r²SCAN run on near-interface trivalent germanium (two Ge back bonds, one O back bond), GeO2 on Ge(001), at a depth of 0.8 Å in the Ge from interface 1 (remark: one site in one model; one charge is only metastable; the same calculation in HSE06 failed its lab check on Si and SiC) finished: transition level above valence band of Ge (+1/0) = -0.25 eV